Calculated properties

formula, system, method, remark, "length of the N atom's shortest bond, to C (charge state +1) [Å]", intrinsic atomic orbital (IAO) charge of the N atom (charge state +1) [e], "largest Hirshfeld spin of one atom, on N (charge state +1) [μB]"
"Si DB (3 C back-bonds) with N on the Si site, Al2O3/4H-SiC(0001) near-interface", "0.9 Å into the 4H-SiC from interface 1, the Si face, (0001), of 4H-SiC against Al2O3", HSE06, one site in one model, 1.508, 0.03, 0.46